Simulation summary

compound, space group, system, method, remark, result
gas-phase dissociation SnH3Ph → SnH2Ph + H, -, -, CCSD(T)//ωB97X-D3(BJ), not checked against measurements, energy required to break the bond at T = 0 K 3.19 eV
a-InGaZnO₄ (cooling rate 270 K/ps), -, "O atom (bonded to 2 In, 1 Ga and 1 Zn at 1.89 to 2.35 Å), defect-free, melt-quenched sample 3", HSE06 on r2SCAN geometries, "such values missed their lab check; a learned potential made the glass; the sign means little, as η is near 1", oxygen-17 quadrupolar coupling C_Q 3.19 MHz
otherwise H-terminated 4H-SiC(0001) with bilayer steps, -, "reaction Cl* + H* → HCl(g) (recombinative desorption) at an atom of a step's edge and a top atom bonded to it (C-Cl and Si-H), in-plane supercell area 2.62 nm²", r2SCAN+rVV10, this method missed its lab check on barriers; a higher saddle may lie on the way; a lower path may exist; other bonds change too; the saddle covers only part of the step; the surface rearranged as it relaxed, "reaction barrier 2.51 eV; energetic span δE, max(E_j − E_i) with state j after state i, desorption included 4.07 eV"
an SnS-type monolayer of SnSe, -, "at +4% biaxial strain, relaxed from a polar start", PBEsol with spin-orbit coupling, not checked against measurements, valence band maximum relative to the vacuum above (at 0.80 of the way from Γ to X) -4.715 eV; conduction band minimum relative to the vacuum above (at 0.80 of the way from Γ to X) -3.729 eV
In-Zn-O in the amorphous phase (In:Zn at. ratio 1:1), -, "O atom (neighbours Zn at 2.04 Å (which has 4 O), Zn at 2.07 Å (4 O), In at 2.15 Å (5 O), In at 2.21 Å (6 O); 2.74 Å from the defect) at an O vacancy (charge 0; the missing O was bonded to 2 In and 2 Zn; nearest metals Zn at 1.6 Å, In at 2.0 Å, Zn at 2.1 Å, In at 2.3 Å and Zn at 3.4 Å)", HSE06 ΔSCF on r2SCAN geometries, not checked against measurements; a learned potential made the glass; it may ionize in a larger cell, O 1s core-level binding energy shift relative to the O average in the defect-free film -0.18 eV
α-GeTe, "R3m, no. 160", interstitial sodium, DD-RSH-CAM, a lower state may be missing; a further charge may be stable; this method missed its lab check, "maximum stable charge state, q_max 1 e; lowest stable charge state 0.00 e"
free-standing 1T-PtS₂ monolayer with Pd at the Pt site, -, -, dielectric-dependent range-separated hybrid r2SCAN, -, equilibrium charge state at midgap 0.00 e; highest thermodynamically stable charge state 0.00 e; most negative stable charge state -1 e
gaseous AlCl(NH3)⁻, -, "doublet, in loosely held pieces, anion of: amminechloroaluminium", ωB97X-D3(BJ), the ion is at best metastable, Hirshfeld charge of the aluminum atom -0.51 e; Hirshfeld charge of the chlorine atom -0.43 e; Hirshfeld spin population on the Al atom 0.89; Hirshfeld spin population on the Cl atom 0.07
bare monoclinic ZrO2(-111), -, "C atom (in C3H9Si; bonded to 3 H and Si; one of 3 alike) of reacted SiMe3Cl (split into C3H9Si (on O) and Cl (on Zr)), coverage 0.75 per nm²", r2SCAN ΔSCF on r2SCAN+rVV10 geometries, not checked against measurements; other products may be lower, C 1s BE shift referenced to C attached to 3 H and one Si in chlorotrimethylsilane vapor -0.77 eV; initial-state part of the C 1s shift (relative to C bonded to 3 H and Si in gaseous SiMe3Cl) 0.28 eV; final-state (screening) part of the C 1s shift (relative to C bonded to 3 H and Si in gaseous SiMe3Cl) -1.05 eV
beta-Si3N4, P63/m, "Ge on N's site, charge +2, spin 1/2, on the N site with 3 Si at a mean 1.73 Å, about C1 symmetry, nucleus: N with 3 Si at 1.68 to 1.75 Å, 3.02 Å from the atom with the most spin", DFT-HSE06, this charge is never the stable one, ¹⁴N A-tensor eigenvalue of smallest magnitude 13.4 MHz; intermediate-magnitude principal value of the ¹⁴N hyperfine tensor 13.7 MHz; principal ¹⁴N hyperfine coupling constant of largest magnitude 29.1 MHz; core-polarization contribution to the ¹⁴N isotropic hyperfine coupling constant -4.95 MHz
the reaction SiClF3* → SiF3* + Cl* on Si-terminated NiSi2(111), -, -, rev-vdW-DF2, -, "breaking Si-Cl bond distance at the TS 2.29 angstrom; rigid-slab imaginary frequency at the first-order saddle point, given as a positive number 129 cm-1; net QTAIM charge on the adsorbate in the transition state -0.41 e; ΔE_ZPE‡ for the forward reaction -0.04 eV"
amorphous phase of In-Ga-Zn-O with 10:1:1 cation stoichiometry, -, "H atom (neighbours In at 1.94 Å (which has 5 O), In at 1.95 Å (5 O); nearest O at 2.54 and 2.61 Å) at an O vacancy holding two H (charge 0; as two H on metals; the missing O was bonded to 3 In and 1 Zn; nearest metals In at 2.1 Å, In at 2.2 Å, Zn at 2.3 Å, In at 3.1 Å and In at 3.2 Å)", LAK on r2SCAN geometries, "such values missed their lab check, which had only other elements; a learned potential made the glass", ²H quadrupole coupling C_Q (eQV_zz/h) 0.038 MHz; quadrupolar asymmetry parameter η_Q 0.71
aqueous cleavage of the Si-O bond of Si(OH)3-OAs(OH)2 (a cluster model of arsenic-doped oxide) by water (helped by H3PO4), -, "3 added explicit waters, c(etchant) = 1 mol/L, along the associative path", ωB97M-V/SMD//B3LYP-D4, this method missed its lab check, ΔE_elec of the reactant complex vs. separated reactants -45.6 kJ/mol; electronic energy of the Si–O bond-forming first transition state with respect to the separated reactants -8.6 kJ/mol; electronic energy of INT1 (adduct) relative to the isolated reactants -16.5 kJ/mol; ΔE_elec of the H-transfer transition state TS2 vs. separated reactants 3.8 kJ/mol; electronic energy of the second intermediate (adduct) relative to the isolated reactants -4.1 kJ/mol; electronic energy of the third transition state relative to the separated reactants (Si-O breaks and 2 H transfers) 0.8 kJ/mol
zinc-blende ZnSe, "F4̄3m, no. 216", antimony on the selenium site, DD-RSH-CAM, -, "d_NN(Sb–Zn) at q = -1 2.51 angstrom; Sb displacement from the ideal lattice site, charge state -1 0.02 angstrom"
amorphous HfO2 with 6.7 OH per nm², -, "reaction O-H* + HfCp(NMe2)3 → O-Hf(C5H5)(NMe2)2* + HNMe2 (HfCp(NMe2)3 = (cyclopentadienyl)tris(dimethylamido)hafnium) at a full inhibitor layer of butyl(dimethylamino)dimethylsilane (bound by SiMe2(nBu)(NMe2) + H* → SiC6H15* + C2H7N; 2.5 per nm²), less one molecule per cell,, 1.19 nm² cell, gas at 10 Pa", transition-state theory on rev-vdW-DF2//r2SCAN+rVV10, not checked against measurements; one patch of a glass that a learned potential made; with estimated vibrations, activation energy for reaction out of the adsorbed state from the Arrhenius equation at 250 °C 1.05 eV; decadic logarithm of the rate coefficient in s⁻¹ for reaction out of the adsorbed state at 250 °C -0.8; base-10 logarithm of the reverse rate coefficient in s⁻¹ at 250 °C 8.9; log10 of the reactive sticking probability at 250 °C -12.8
wurtzite Al₀.₇₅Sc₀.₂₅N doped with 4.17% In on the cation sites, -, "zero stress, single Al₃₄Sc₁₂In₂N₄₈ SQS, lowest-energy unconstrained switching path found, 48 f.u. reversed", r2SCAN+rVV10, -, transition-state cell volume normalised by the number of cation sites 23.15 Å3; c/a ratio at the transition state 1.555; calculated band gap (at the transition state) 3.18 eV
reaction H₂O* + Cl* → HCl* + OH* on Al-terminated Al₃Ti(110), -, -, rev-vdW-DF2, -, "breaking O-H bond distance at the TS 1.38 angstrom; length of the forming H-Cl bond in the transition state 1.47 angstrom; rigid-slab imaginary frequency at the first-order saddle point, given as a positive number 305 cm-1; net QTAIM charge on the adsorbate in the transition state -0.97 e; ΔE_ZPE‡ for the forward reaction -0.12 eV"
initial intermediate in aqueous-phase In–P bond breaking by HF in the In(OH)₂(H₂O)–PH₂ cluster model of InP, -, "no further explicit waters, etchant at 1 mol/L, a path on which the metal first binds the new group; at this point: with the bond whole and no new group other than water on the metal", B3LYP-D4/C-PCM, -, In–P(leaving group) distance 2.612 angstrom
RhSi, Pnma, -, PBEsol + defect scattering theory, "not checked against measurements; this defect holds the excess only below a site fraction of about 7e-12 at 400 °C; only the initial slope, as a whole at.% may add far less", "vacancy resistivity per at.% of Si in excess of stoichiometry, dilute limit, for vacant Rh sites 179 uOhm cm"
α-cristobalite SiO2(101) with 4.9 single silanols per nm², -, "etch step (*CH2)2(*O)SiF + H(g) → (*CH2)(*O)SiHF + *CH2• (H• breaking the Si-C back bond, from the Si side; CH2 in place of two of the site's O neighbours), 1.63 nm² cell", r2SCAN+rVV10, not checked against measurements, reactant adsorption energy before reaction (negative means binding) -0.07 eV; product energy with respect to the separated reactants 0.06 eV
polar orthorhombic (Pca21) Hf₀.₅Zr₀.₅O₂ with Gd on 6.25% of the cation sites and compensating vacancies on 1.56% of the O sites, -, "in-plane lattice fixed to the polar phase's (001) plane at -2% biaxial strain, most stable orientation of this phase, one Hf₁₅Zr₁₅Gd₂O₆₃ special quasirandom structure", DFT (LDA), not checked against measurements, "pseudocubic lattice parameter, shortest axis 4.915 angstrom; median of the three pseudocubic lattice parameters 5.109 angstrom; maximum pseudocubic lattice parameter 5.236 angstrom"
the reaction Ta(NH3)F2* → Ta(NH2)F2* + H* on N-terminated ε-TaN(10-11), -, -, r2SCAN+rVV10//rev-vdW-DF2, this method puts whole depositions too far uphill, Δ_rE for separately adsorbed species -1.49 eV
bare m-WO₃(001) surface, -, "ordered monolayer of the alcohol C18H38O (R-OH → RO* + H*, R = octadecyl, H* on a surface anion), 2-molecule cell, 3.69 molecules/nm²", rev-vdW-DF2, "this kind of calculation missed its lab check; such tilts were far too large; protons moved, so the layer isn't quite the equation's product", avg. tail tilt vs. surface normal 49 °
amorphous phase of In-Ga-Zn-O with 3:1:2 cation stoichiometry, -, "O atom (bonded to 3 In and 1 Zn at 2.01 to 2.28 Å), defect-free, melt-quenched sample 4", LAK on r2SCAN geometries, such values missed their lab check; a learned potential made the glass, oxygen-17 quadrupolar coupling C_Q -2.64 MHz
MoP, "P6̄m2, no. 187", "Co solute, Δμ_i ≤ 0 and vacancy E_f ≥ 0 as the only bounds on the rich limits, no limits from other compounds", optB86b-vdW on r2SCAN geometries, not checked against measurements, "Mo-rich equilibrium activation enthalpy of interstitial diffusion, with its most stable site as the zero of energy 2.64 eV; P-rich equilibrium activation enthalpy of interstitial diffusion, with its most stable site as the zero of energy 4.01 eV"
Ta, "Im3̄m, no. 229", "(9 9 2̄) face, unreconstructed (110) vicinal", DFT-PBEsol, not checked against measurements, E_vac − E_F 4.52 eV
wurtzite GaN, "P6₃mc, no. 186", "fluorine on the nitrogen site, lowest-energy configuration for each charge state", DFT-r2SCAN, not checked against measurements, "charge-state +2 relaxation volume, Fermi level pinned to the valence band edge 7.0 Å3; relaxation volume of the defect with charge +2, electron chemical potential at the CBM 18.4 Å3; ∂E^f/∂ε_biax, (001) plane, tensile ε > 0, q = +2, E_F = VBM -195 meV/%; slope of defect formation energy vs. tensile strain, uniaxial stress along [100], charge +2, Fermi level at the valence band edge -66 meV/%"
Be-doped rock-salt MgO (8 Be replacing Mg in 16 formula units), -, "minimum-energy configuration among those sampled, fully optimized, P1 symmetry, a ≤ b ≤ c in pseudocubic notation, monodomain, clamped-cell response at 0 K", r2SCAN+rVV10 with PBEsol's Born charges and ε∞, "this method missed its lab check; the rock-salt cell is probably only metastable; the rock-salt cell is far from its ideal form; r2SCAN+rVV10 misses the rise in permittivity seen in real (Be,Mg)O films", smallest eigenvalue of the static dielectric tensor 8.80; second-largest principal static dielectric constant 9.21; largest principal component of the total (electronic + ionic) static dielectric tensor 12.3
gas-phase dissociative electron attachment e⁻ + InMe2(NMe2) → InMe2 + NMe2⁻, -, -, ωB97M-V//ωB97X-D3(BJ), not checked against measurements, thermochemical threshold E_th(0 K) 2.22 eV
the reaction CHCOH* → CCOH* + H* on Ru(10-15), -, -, harmonic transition-state theory on RPBE//rev-vdW-DF2, -, base-10 logarithm of the forward reaction rate constant in s⁻¹ at 200 °C 12.0; base-10 logarithm of the forward reaction rate constant in s⁻¹ at 300 °C 12.2; base-10 logarithm of the forward reaction rate constant in s⁻¹ at 400 °C 12.4; base-10 logarithm of the per-site reverse rate constant in s⁻¹ at 300 °C and unit coverages 6.8; log10 of the reactive sticking probability at 300 °C 0.0
Al(CH₃)-covered Al/Rh-terminated RhAl(110), -, slab cell with a surface area of 1.01 nm², RPBE//rev-vdW-DF2, not checked against measurements, "E_f per adsorbate at 1.0 nm⁻² (average, referenced to Al(s), CH₄(g) and H₂(g)) -0.64 eV; E_f per adsorbate at 2.0 nm⁻² (average, referenced to Al(s), CH₄(g) and H₂(g)) -0.63 eV; E_f per adsorbate at 4.0 nm⁻² (average, referenced to Al(s), CH₄(g) and H₂(g)) -0.59 eV; E_f per adsorbate at 5.9 nm⁻² (average, referenced to Al(s), CH₄(g) and H₂(g)) -0.48 eV; E_f per adsorbate at 6.9 nm⁻² (average, referenced to Al(s), CH₄(g) and H₂(g)) -0.30 eV; E_f per adsorbate at 7.9 nm⁻² (average, referenced to Al(s), CH₄(g) and H₂(g)) -0.16 eV"
aqueous reaction Si(OH)₃-OH + HF (Si-O bond cleavage), -, "no further explicit waters, etchant at 1 mol/L, associative path", DLPNO-CCSD(T)/CBS//B3LYP-D4 plus ωB97M-V/SMD solvation, this method missed its lab check, Gibbs free energy barrier at 25 °C (largest rise from the reactants or any preceding minimum) 105.5 kJ/mol; decadic logarithm of the Eyring–Polanyi rate per bond in s⁻¹ at 25 °C with etchant at 1 mol dm⁻³ -5.7